Calculated properties

| compound | system | functional | remark | isotropic ¹³⁹La hyperfine coupling a [MHz] | axial ¹³⁹La hyperfine coupling b (A∥ = a + 2b) [MHz] |
|---|---|---|---|---|---|
| A-lanthana | zinc atom occupying a lanthanum lattice site, charge 0, spin 1/2, about Cs symmetry, nucleus: La with 7 O at 2.31 to 2.70 Å, 2.7 Å from the atom with the most spin | r2SCAN on HSE06 geometries | a lower, rearranged state exists; the isotropic part lacks core polarization | -3.25 | 26.1 |